r2SCAN+rVV10 predicts that zinc-site arsenic (site 2 of 2) in 4H-ZnS (1 out of 16) has a total spin moment ms of the cell of 1 μB and a highest spin magnetic moment among all atomic sites of 0.370 μB.
HSEsol predicts that tetragonal WGe2 in I4/mmm has a calculated electronic band gap of 0.0 eV.
DFT-PBEsol gives Mg substituting for Cu in Cu2HgSnS2Te2 in C2 (1 in 8) an electronic density of states near the Fermi level (within about 0.4 eV) of 0.220 states/eV per atom.
DFT-HSE06 predicts that germanium-site arsenic in L12 Ni3Ge in Pm-3m (25% As doping) (remark: doubtful: the average over energy may be far from the value at the Fermi level itself, and can even change the other way) has an electronic density of states near the Fermi level (within about 0.4 eV) of 0.301 states/eV per atom.
DFT-PBEsol predicts that monoclinic Pt2ZnSi in P21/m has an atomic volume of 15 Å³/atom.
PET-OMat-S (machine-learned potential) gives palladium-site indium in monoclinic MgPt5Pd2 in C2/m (1 out of 8) a substitutional energy of -1.1 eV.
HISS+SOC predicts that the (001) surface of SrAg2GeS4 in I222 (11.4 Å film) has an EA of 3.4 eV.
PET-OMat-S (machine-learned potential) predicts that orthorhombic CoPd3Ni3 in Imm2 has an atomic volume of 13 Å³/atom.
DFT-r2SCAN predicts that neutral antisite molybdenum on the hafnium sublattice (8-fold site) in trigonal Hf5Mo5Ge6 in P321 (supercell size: 32 atoms) has an electronic density of states near the Fermi level (within about 0.4 eV) of 0.636 states/eV per atom.
DFT-r2SCAN predicts that orthorhombic YPS in Pnma has a cell length a of 5.377 Å, a lattice constant b of 5.336 Å and a unit-cell parameter c of 16.75 Å.
DFT-r2SCAN gives tetragonal Ti6Cu5Al in P4mm an electronic density of states near the Fermi level (within about 0.4 eV) of 0.525 states/eV per atom.
DFT-PBEsol predicts that the monoclinic ordered In0.4Al0.6P(100) surface in C2 (13.3-Å-thick slab) has a mean NN distance of 2.398 Å, a distance between the top and bottom atomic planes of the slab of 12.40 Å and a shortest interatomic distance of 2.281 Å.